| Formula | Space group | Functional | Result |
|---|---|---|---|
| CuZrP2 | P4/nmm | DFT (PBEsol) | isotropic shear modulus μ (Hill approximation) 71.71 GPa; Hill Young's modulus E_H 185.6 GPa; c11 250.6 GPa; c12 103.8 GPa; c13 104.1 GPa; c33 230.2 GPa |
| Au1 H5 Rb2 | I4mm | DFT (PBEsol) | isotropic shear modulus μ (Hill approximation) 6.61 GPa; Hill Young's modulus E_H 16.98 GPa; c11 21.01 GPa; c12 9.04 GPa; c13 9.33 GPa |